Simulation summary

Crystal, Space group, Case, Method, Remark, Electron affinity [eV]
monoclinic Hf₄ZrS₄Se₆, "Cm, monoclinic", "sheet, 2 layers", r2SCAN+D3(BJ), -, 5.11
(100) monoclinic Y₂Sc₂AlN₅ surface, "C2/m, monoclinic", 14.1 Å film, HSE06, -, 2.61
Cs4BeP2, R-3m, "(10-10) surface, 8.6 Å film", r2SCAN, -, 0.94
(110) cubic Ra₂CaSeO₆ surface, "Fm3̄m, cubic", 5.9 Å film, HSE06, -, 2.64
(100) tetragonal KNaCdSnS₄ surface, "I4̄, tetragonal", 13.9 Å film, SCAN+rVV10, -, 3.93
(100) tetragonal Na₂MgSnSe₄ surface, "I4̄, tetragonal", 6.9 Å film, LDA, -, 3.97
calcium fluorotitanate, -, "(001) film, about 8 Å thick, with Cl for the outermost F", HSE06, -, 4.36
CsRbBr2F2, I4mm, "(100) surface, 8.3 Å film", HSE06, -, 2.41
(010) monoclinic Hg₂Zn₃Te₅ surface, "Cm, monoclinic", 8.8 Å film, HSE06, -, 3.63
monoclinic InSb₅Te₉, "Cm, monoclinic", "sheet, 2 layers", HISS, doubtful, 4.67
(001) orthorhombic CsBeF₃ surface, "P2₁2₁2₁, orthorhombic", 19.4 Å film, LDA, -, 1.08
(100) tetragonal Sr₂GaNbO₆ surface, "I4/m, tetragonal", 5.5 Å film, PBEsol, -, 1.53
NaMnCl3, R-3, "(0001) surface, 12.3 Å film", r2SCAN+rVV10, -, 3.74
(100) rutile magnesium difluoride surface, "P4₂/mnm, tetragonal", 13.9 Å film, r2SCAN+D4, -, 2.44
Li2TlCl3, Immm, "(010) surface, 10.2 Å film", HSE06, -, 2.36
MgZn₃O₄, -, "(100) film, about 11 Å thick, with Sn for the outermost Zn", r2SCAN, -, 3.05